We ran DFT (LDA) on CoNb$_3$Hf$_3$Sb$_2$ (space group P$\bar{6}$2m, hexagonal) and found that its mean density of states in a window of roughly ±0.4 eV centred on E$_F$ is 0.606 states/eV per atom.
When CoNb (10$\bar{1}$0) (space group P6$_3$/mmc, hexagonal) (12.9 Å film) is calculated with DFT-PBEsol, the WF is 4.39 eV.
We ran DFT (r2SCAN) on the neutral N$_\text{i}$ defect in Al$_2$NP (space group Pmn2$_1$, orthorhombic) (32-atom cell) and found that its maximum change in position of a host atom is 0.424 angstrom.
When NiLaSiN (100) (space group P4/nmm, tetragonal) (9.5 Å film) is calculated with DFT-PBEsol, the WF is 3.13 eV.
When SnPtY (space group P$\bar{6}$2m, hexagonal) is calculated with PET-OMat-S (machine-learned potential) (remark: without LO-TO splitting), the maximum zone-center phonon frequency (no LO-TO splitting) is 182 cm⁻¹.
When CsBiSTe (space group R3m) is calculated with r²SCAN0, the calculated largest energy gap near the Fermi level is 2.795 eV and the calculated energy gap between occupied and unoccupied states is 2.795 eV.
We ran DFT (r2SCAN) on Hg$_2$MgS$_3$ (100) (space group Cmc2$_1$, orthorhombic) (12.3 Å film) and found that its specific surface energy is 0.23 J/m^2.
We ran hybrid DFT (HSE06) on Zn$_3$CdSe$_3$Te (space group R3m, rhombohedral) and found that its calculated largest energy gap near the Fermi level is 1.790 eV and its calculated energy gap between occupied and unoccupied states is 1.790 eV.
When the (010) surface of Zr2TiIr2In3 (space group Amm2) (12.9 Å film) is calculated with DFT (r2SCAN), the mean density of states in a window of roughly ±0.2 eV centred on E$_F$ is 0.569 states/eV per atom.
We ran MS1 on a neutral P vacancy in InAl2PSb2 (space group P3m1) (54-atom cell) and found that its calculated energy gap between occupied and unoccupied states is 0.000 eV.
We ran r²SCAN+D3(BJ)-ATM on Sn$_3$Ge$_2$S$_5$Se$_5$ (space group Cm, monoclinic) (remark: doubtful: it includes the strain energy of another functional's geometry) and found that its ΔE$_f$ is -0.38 eV/atom.
We ran hybrid DFT (HSE06) on the neutral Ni$_\text{Al}$ defect (next to 11 Al and 1 Ni) in Al$_8$Ni (space group I4/mmm, tetragonal) (27-atom cell) and found that its mean density of states in a window of roughly ±0.4 eV centred on E$_F$ is 0.356 states/eV per atom.